Computed values

formula, space group, functional, result
Ba3Cr2NbO9, P-3m1, r2SCAN+U, barium 5p occupation number per atom 5.9; band center ε_5p − EF of occupied Ba states -10.74 eV; chromium 3d occupation number per atom 4.0; band center ε_3d − EF of occupied Cr states -2.92 eV; niobium 4d occupation number per atom 2.7; band center ε_4d − EF of occupied Nb states -4.30 eV
CsNpGeI6, C2, r2SCAN+U, theoretical electronic band gap 2.65 eV
NiIr, P4/mmm, r2SCAN meta-GGA, atomic volume 12.5 Å³ per atom
Ti2VGa, P42/mmc, r2SCAN meta-GGA, total magnetic moment per atom 0.00 μ_B/atom
Sc2Zn3In, Fmmm, r2SCAN meta-GGA, total magnetic moment per atom 0.12 μ_B/atom
MgHfSb, P4/nmm, r2SCAN meta-GGA, theoretical band-gap energy (incl. SOC) 0.00 eV
Sc8C3OS4, R-3m, r2SCAN meta-GGA, electric field gradient Vzz at C -0.20 ×10²¹ V/m²; (Vxx − Vyy)/Vzz at the C site 0.64; electric field gradient Vzz at O -0.41 ×10²¹ V/m²; (Vxx − Vyy)/Vzz at the O site 0.00; abs(CQ) for O 0.252 MHz; highest nuclear quadrupole resonance frequency of oxygen 0.076 MHz
K2SrNb6Cl18, R-3, r2SCAN with spin–orbit coupling, SOC-induced valence-band spin splitting 0.00 meV; valence-band spin-splitting strength αv 0.00 eV Å; conduction-band spin splitting Δc 0.00 meV; spin-splitting parameter α of the conduction band 0.00 eV Å
Nb4SnC2Sb, P-6m2, r2SCAN meta-GGA, imaginary part of the interband dielectric function at 0.5 eV 56; imaginary part of the interband dielectric function at 0.75 eV 42; imaginary part of the interband dielectric function at 1 eV 43; imaginary part of the interband dielectric function at 1.25 eV 34; imaginary part of the interband dielectric function at 1.5 eV 29; imaginary part of the interband dielectric function at 2 eV 19
K2LiFeH6, P-3m1, r2SCAN shifted to the HSE06 gap, photon energy hν at the 1 per micron onset of direct absorption 4.31 eV; theoretical energy difference ΔE (absorption onset minus band gap) 0.81 eV; photon energy hν at the 10 per micron onset of direct absorption 6.73 eV; α at 589 nm (direct transitions only) 0.00 per μm; maximum theoretical PV efficiency for a 0.5-micrometer-thick absorber (direct absorption only) 0.1 %
Pd2SnTe, P-6m2, r2SCAN meta-GGA, ρλ product along the least favorable axis 18.9 ×10⁻¹⁶ Ω m²
Sr12Bi4PN3, Im-3m, r2SCAN+rVV10, nitrogen 2p occupation number per atom 4.9; DOS-weighted average of E − E_VBM over occupied N 2p states -1.51 eV